Simulation summary

With HSE06+D3(BJ), we obtain for SrCaSCl$_{2}$ (space group #10) an average volume per atom of 26.5 Å³/atom.